Simulation summary

## otherwise clean Si(111)-2×2 with adatoms, reaction H* + H* → H2(g) (recombinative desorption) at an adatom and the nearest rest atom (Ge-H and Ge-H), 1.54 nm² cell
r2SCAN+rVV10 results
zero-point correction to the reaction energy (to the separated products): -0.14 eV

## Si(111) with H termination away from the reaction site, reaction SnH4(g) → SnH3* + H* (dissociative adsorption) at two neighbouring top atoms (bare Si and bare Si), 1.15 nm² surface cell
r2SCAN+rVV10 results
zero-point correction to the reaction energy (from the separated reactants to the product): 0.07 eV

## amorphous AlN, reaction Al-N + HCl → Al-Cl + H-N of one molecule with one Al-N bond, at one 1.86 Å bond picked for a low transition state and for a low product, with the attacked Al bonded to 4 N, and the leaving N to 4 Al at angles of 86°, 107° and 162° to the bond
r2SCAN+rVV10 results
remark: a learned potential made the glass; other bonds change too; the molecule falls apart with no barrier; the attacked bond doesn't fully break
zero-point correction to the reaction energy (from the free gas and the empty glass): 0.15 eV

## Ir(111) at a terrace loading of 3.9 Br/nm², etch step *IrBr + *Br → IrBr2(g) (the Ir is an adatom, and takes Br from the terrace), 1.02 nm² surface cell
r2SCAN+rVV10 results
remark: the open-shell product is less sure
zero-point correction to the reaction energy (to the separated products): -0.02 eV